InGaZnO₄ (amorphous, low density, 5.24 g/cm³), O atom (bonded to 1 In and 2 Ga at 1.82 to 2.25 Å), defect-free, quenched sample 6 by HSE06 on r²SCAN geometries (remark: such values missed their lab check; a learned potential made the glass) -> quadrupole coupling C_Q of ¹⁷O 5.17 MHz
In₂O₃ in the amorphous state, O atom (bonded to 3 In; 3.68 Å from the defect) at an O vacancy (charge 0; the missing O was bonded to 3 In; nearest metals In at 1.7 Å, In at 2.1 Å, In at 2.3 Å, In at 3.3 Å and In at 4.0 Å) by LAK on r²SCAN geometries (remark: such values missed their lab check; a learned potential made the glass; the structure isn't a minimum in HSE06; it may ionize in a larger cell) -> quadrupole coupling C_Q of ¹⁷O 4.55 MHz
amorphous indium gallium zinc oxide with an atomic ratio of In:Ga:Zn = 3:1:2, O atom (bonded to 1 In, 1 Ga and 2 Zn; 2.76 Å from the defect) at an O vacancy holding one H (charge +1; as H on metal; the missing O was bonded to 2 In and 2 Zn; nearest metals Zn at 1.8 Å, In at 2.1 Å, In at 2.5 Å, Zn at 2.6 Å and In at 3.1 Å) by r²SCAN (remark: such values missed their lab check; a learned potential made the glass) -> quadrupole coupling C_Q of ¹⁷O -2.76 MHz, field-gradient asymmetry η 0.81
amorphous indium gallium zinc oxide with an atomic ratio of In:Ga:Zn = 5:1:3, O atom (bonded to 2 In and 2 Zn; 3.30 Å from the defect) at an O vacancy holding one H (charge +1; as H on metal; the missing O was bonded to 2 In, 1 Ga and 1 Zn; nearest metals Ga at 2.0 Å, In at 2.3 Å, In at 2.5 Å, Zn at 2.5 Å and In at 3.4 Å) by r²SCAN (remark: such values missed their lab check; a learned potential made the glass) -> quadrupole coupling C_Q of ¹⁷O 3.80 MHz, field-gradient asymmetry η 0.48
amorphous indium gallium zinc oxide with an atomic ratio of In:Ga:Zn = 1:3:2, O atom (bonded to 1 In, 1 Ga and 1 Zn; 2.98 Å from the defect) at an O vacancy holding one H (charge -1; as H on metal; the missing O was bonded to 2 In and 1 Ga; nearest metals In at 1.4 Å, In at 1.8 Å, Ga at 2.3 Å, Zn at 3.4 Å and Zn at 3.4 Å) by HSE06 on r²SCAN geometries (remark: such values missed their lab check; a learned potential made the glass; metals trap two of the electrons, and in HSE06 such forms are almost never as stable as charge +1) -> quadrupole coupling C_Q of ¹⁷O -4.81 MHz
Ga₂O₃ in the amorphous state, O atom (bonded to 3 Ga; 3.14 Å from the defect) at an O vacancy holding one H (charge -1; as H on metal; the missing O was bonded to 3 Ga; nearest metals Ga at 1.7 Å, Ga at 1.9 Å, Ga at 2.3 Å, Ga at 3.4 Å and Ga at 3.6 Å) by r²SCAN (remark: such values missed their lab check; a learned potential made the glass; metals trap two of the electrons, and in HSE06 such forms are almost never as stable as charge +1) -> quadrupole coupling C_Q of ¹⁷O 5.76 MHz, field-gradient asymmetry η 0.50
amorphous indium gallium zinc oxide with an atomic ratio of In:Ga:Zn = 2:1:1, O atom (bonded to 1 In and 2 Ga; 3.60 Å from the defect) at an O vacancy holding one H (charge -1; as H on metal; the missing O was bonded to 3 In and 1 Zn; nearest metals Ga at 1.6 Å, In at 1.7 Å, In at 2.4 Å, Zn at 3.0 Å and In at 3.6 Å) by HSE06 on r²SCAN geometries (remark: such values missed their lab check; a learned potential made the glass; metals trap two of the electrons, and in HSE06 such forms are almost never as stable as charge +1) -> quadrupole coupling C_Q of ¹⁷O 6.21 MHz
amorphous indium gallium zinc oxide with an atomic ratio of In:Ga:Zn = 1:3:6, O atom (bonded to 1 Ga and 3 Zn; 3.90 Å from the defect) at an O vacancy (charge +2; the missing O was bonded to 1 Ga and 3 Zn; nearest metals Zn at 2.0 Å, Zn at 2.5 Å, Zn at 2.7 Å, Ga at 2.8 Å and Ga at 3.1 Å) by HSE06 on r²SCAN geometries (remark: such values missed their lab check; a learned potential made the glass; includes a lasting rearrangement of the glass) -> quadrupole coupling C_Q of ¹⁷O -3.90 MHz
amorphous indium zinc oxide with an atomic In:Zn ratio of 5:1, O atom (neighbours In at 2.10 Å (which has 5 O), In at 2.13 Å (5 O), In at 2.14 Å (5 O), Zn at 2.41 Å (5 O); 2.88 Å from the defect) at an O vacancy holding one H (charge +1; as H on metal; the missing O was bonded to 4 In; nearest metals In at 2.0 Å, In at 2.2 Å, In at 2.8 Å, In at 3.0 Å and In at 3.6 Å) by HSE06 on r²SCAN geometries (remark: such values missed their lab check; a learned potential made the glass) -> quadrupole coupling C_Q of ¹⁷O 5.69 MHz, field-gradient asymmetry η 0.54
amorphous indium gallium oxide with an atomic In:Ga ratio of 1:1, O atom (bonded to 1 In and 2 Ga; 2.87 Å from the defect) at an O vacancy (charge 0; the missing O was bonded to 1 In and 3 Ga; nearest metals In at 1.5 Å, Ga at 1.6 Å, Ga at 2.7 Å, Ga at 2.7 Å and Ga at 3.1 Å) by LAK on r²SCAN geometries (remark: such values missed their lab check; a learned potential made the glass; includes a lasting rearrangement of the glass) -> quadrupole coupling C_Q of ¹⁷O 4.54 MHz
amorphous In-Ga-Zn oxide (In:Ga:Zn = 10:1:1), O atom (bonded to 2 In and 1 Zn at 1.93 to 2.08 Å), defect-free, quenched sample 4 by HSE06 on r²SCAN geometries (remark: such values missed their lab check; a learned potential made the glass) -> quadrupole coupling C_Q of ¹⁷O 5.08 MHz
amorphous indium gallium zinc oxide with an atomic ratio of In:Ga:Zn = 4:2:3, O atom (bonded to 2 In, 1 Ga and 1 Zn at 1.89 to 2.32 Å), defect-free, quenched sample 3 by r²SCAN with semicore states (remark: such values missed their lab check; a learned potential made the glass; the sign means little, as η is near 1) -> quadrupole coupling C_Q of ¹⁷O -2.22 MHz